First-principles data

Within r2SCAN ΔSCF, an O atom (of a hydroxyl; neighbours Zn at 2.07 Å (which has 4 O), In at 2.17 Å (5 O), Zn at 2.21 Å (4 O); H at 0.974 Å; 0.97 Å from the defect) at an O vacancy holding two H (charge +2; as one H on metal and a hydroxyl; the missing O was bonded to 2 In and 2 Zn; nearest metals In at 2.1 Å, Zn at 2.1 Å, Zn at 2.4 Å, In at 2.8 Å and Zn at 3.0 Å) in amorphous In-Zn mixed oxide with a molar In-to-Zn ratio of 1:2 (remark: a learned potential made the glass; without the cell's charged background, about 0.2 eV higher per unit of positive charge) is found to have a core-level O 1s binding-energy shift (relative to its element's mean in the defect-free film) of 1.81 eV.
An O atom (bonded to C, and to La of the surface; accepting an H bond from O) of intact adsorbed HCOOH on hydroxylated hexagonal La2O3(0001), with 10.0 OH per nm² (coverage 0.83 per nm²) was studied in HSE06 ΔSCF on r2SCAN+rVV10 geometries (remark: its lab check passed, but had no case like this; one of several forms of this termination; the surface is metastable, as it has a lower form; the substrate's O line converged slowly; at best metastable, as a reacted form is lower; a bond of the surface opens; a little less sure, as it converged slowly), where its core-level O 1s binding-energy shift (relative to the substrate's own line) equals 2.37 eV.
The point defect Ag_Hf in monoclinic hafnium oxide (space group #14) (charge +1, atom: O with 3 Hf at 2.06 to 2.12 Å, 2.8 Å from the defect) was studied in HSE06 ΔSCF on r2SCAN geometries (remark: such values missed their lab check), where its core-level O 1s binding-energy shift (relative to the same site in the perfect crystal) equals -0.51 eV and its core-level O 1s binding-energy shift (relative to the mean over O's sites in the perfect crystal) equals -0.25 eV.
Within r2SCAN ΔSCF, an O atom (neighbours Ga at 1.87 Å (which has 4 O), In at 2.11 Å (5 O), In at 2.22 Å (5 O); 2.62 Å from the defect) at an O vacancy holding one H (charge +1; as H on metal; the missing O was bonded to 1 In and 2 Ga; nearest metals Ga at 1.8 Å, Ga at 1.9 Å, In at 2.4 Å, Ga at 3.2 Å and Ga at 3.5 Å) in amorphous In-Ga-Zn-O (In:Ga:Zn = 1:4:1) (remark: not checked against measurements; a learned potential made the glass; without the cell's charged background, about 0.2 eV higher per unit of positive charge) is found to have a core-level O 1s binding-energy shift (relative to its element's mean in the defect-free film) of 0.21 eV.
An O atom (neighbours Ga at 1.88 Å (which has 4 O), In at 2.05 Å (5 O), In at 2.36 Å (7 O), In at 2.44 Å (6 O); 2.31 Å from the defect) at an O vacancy (charge +2; the missing O was bonded to 3 In and 1 Ga; nearest metals In at 2.4 Å, In at 2.4 Å, In at 2.5 Å, Ga at 2.6 Å and Ga at 2.6 Å) in amorphous In-Ga-Zn-O (In:Ga:Zn = 2:3:1) was studied in HSE06 ΔSCF on r2SCAN geometries (remark: not checked against measurements; a learned potential made the glass; includes a lasting rearrangement of the glass; without the cell's charged background, about 0.2 eV higher per unit of positive charge), where its core-level O 1s binding-energy shift (relative to its element's mean in the defect-free film) equals 0.26 eV.
An O atom (neighbours Ga at 1.82 Å (which has 4 O), Ga at 1.86 Å (4 O), Ga at 1.95 Å (6 O); 3.97 Å from the defect) at interstitial H (charge -1; as H on metal; nearest metals Ga at 1.5 Å, Ga at 2.5 Å, Ga at 2.8 Å, Ga at 3.2 Å and Ga at 3.4 Å) in Ga2O3 in the amorphous state was studied in r2SCAN ΔSCF (remark: not checked against measurements; a learned potential made the glass; usually not the lowest form at this charge; without the cell's charged background, about 0.2 eV higher per unit of positive charge), where its core-level O 1s binding-energy shift (relative to its element's mean in the defect-free film) equals -0.56 eV.
An O atom (bonded to 1 H at 1.02 Å and 2 Al at 1.75 to 1.81 Å; bonded to the added H; 3.6 Å into the amorphous Al2O3 from the interface) at interstitial H (charge +1; 4.1 Å into the amorphous Al2O3 from the interface) in a stack of amorphous Al2O3 on amorphous In3GaZn2O8 was studied in HSE06 ΔSCF (remark: atoms' shifts narrowly missed their lab check; one small model of the interface; includes a wider rearrangement of the stack), where its core-level O 1s binding-energy shift (relative to the mean line inside the amorphous Al2O3 without the defect) equals 1.36 eV.